1. YAl3N4 (Cm), silicon incorporated on the yttrium sublattice (SiY), an ordered alloy: HSE06 nearest-neighbor Si-N distance (charge state +1) 1.75 Å, silicon displacement from the lattice site in the +1 charge state 0.04 Å
2. ScAl7N8 (Cm), silicon incorporated on the aluminum sublattice (SiAl), an ordered alloy, on the 4b site with 4 N neighbours at a mean 1.89 Å: r2SCAN (remark: this charge state isn't settled) nearest-neighbor Si-N distance (charge state 0) 1.78 Å, silicon displacement from the lattice site in the 0 charge state 0.17 Å
3. c-BN, silicon interstitial (Si_i): HSE06 (remark: the guest may have taken a host atom's site) nearest-neighbor Si-N distance (charge state +2) 1.68 Å, nearest-neighbor Si-N distance (charge state 0) 1.72 Å
4. GaAl7N8 (Cm), silicon incorporated on the gallium sublattice (SiGa), an ordered alloy: DD-RSH-CAM nearest-neighbor Si-N distance (charge state +1) 1.77 Å, silicon displacement from the lattice site in the +1 charge state 0.00 Å